Computed values

With HSE06 ΔSCF, we obtain for a Si atom (bonded to 1 H at 1.51 Å, 1 O at 1.64 Å and 2 Si at 2.34 Å; bonded to the added H; 1.3 Å into the Si from the interface) at a regular Si-Si bond with added 2 H (charge 0; 1.3 Å into the Si from the interface) in a stack of nitrided SiO2 on Si(001) (remark: atoms' shifts narrowly missed their lab check; one small model of the interface; the frozen core made Si's shifts 12% too large in test molecules) a Si 2p XPS chemical shift from the mean binding energy inside the defect-free silicon of 1.24 eV.